DFT results

According to GGA-PBEsol, HgSnSTe (space group P4/mmm) has a volume of 26 Å³/atom. At the r²SCAN level, MnSbS₂Br (space group C2/m, monoclinic) (spin-paired calculation) (remark: doubtful: it includes the strain energy of another functional's geometry) shows an energy relative to the ferromagnetic start of 2635 meV per Mn atom. According to LDA, Mg6GaSb (space group Pmm2) (remark: doubtful: it includes the strain energy of another functional's geometry) has a formation energy of -0.1 eV/atom. At the PW91 level, NaLaTi₂O₆ (space group I-42m, tetragonal) ([001] axis strained uniaxially by -2.25%) shows a theoretical band gap of 2.1 eV.